Computed values

YAuIn (space group P31m), neutral Au-on-In antisite, 27-atom cell, from the pure elements / MACE-MPA-0 (machine-learned potential) / E_f -0.15 eV
tetragonal Ge₂IrMgSr (space group I4̄m2, tetragonal), neutral Ge interstitial, 25-atom cell, from the pure elements / optB88-vdW (remark: doubtful: it includes the strain energy of another functional's geometry) / E_f 2.11 eV